Calculated properties

Experimentally, Al2O3 (phase not stated) has an electron affinity of 1.92 eV. Within GGA-PBEsol, the (001) surface plane of theta-Al2O3 (10.9 Å thin film) is found to have an electron affinity of 3.85 eV.

C15 Zn2Hf was studied in SCAN, where its density of states within about 0.4 eV of the Fermi level equals 0.878 states/eV per atom.

A 2D slab of CdI2-type MgI2 (number of layers: 2) was studied in PBE+D3(BJ), where its electron affinity equals 2.72 eV.

Within GGA-PBEsol, a neutral Ru antisite on the Al site in B2 AlRu (calculated in a cell of 32 atoms) is found to have a mean outward shift of the defect site's first shell of neighbours of -0.004 Å and a largest shift of a host atom of 0.018 Å.